When AgAlPbSe₄ (silver aluminum lead selenide) in I-4, No. 82 is calculated with HSE03, the theoretical smallest direct gap is 1.159 eV.
When the La-Hg-Zn compound LaHg₂Zn in Fm-3m, No. 225 is calculated with BLYP, the theoretical band gap is 0.00 eV.